IrRu (P4/mmm), neutral H in an interstitial position, iridium-rich, 32 atoms/cell / MACE-MPA-0 (machine-learned potential) / formation energy: 0.3 eV